crystal  space group  system  method  surface energy referenced to the bulk and molecular H2 [J m-2]
3C-carborundum(1 1 0)  F-43m, no. 216  13.9 Å slab, dangling bonds saturated with H  GGA-PBE  -0.093
hexagonal diamond elemental silicon(0001)  P6_3/mmc, no. 194  9.5 Å slab, dangling bonds saturated with H  SevenNet-0 (machine-learned potential)  -0.059
SiGe  R-3m  (0001) surface, 12.8 Å film, hydrogen-capped  GGA-PBEsol  0.276
4H-Ge  P63/mmc  (0001) surface, 20.0 Å film, hydrogen-capped  PET-MAD-S 1.6 (machine-learned potential)  0.344
monoclinic SnSi2Ge3(0 1 0)  Cm, no. 8  8.1 Å slab, dangling bonds saturated with H  PET-OMat-S (machine-learned potential)  0.184